Simulation summary

HISS run on ZrFe4Al8 [I4/mmm], at 5 GPa finished: magnetization M = 0.7 μ_B/atom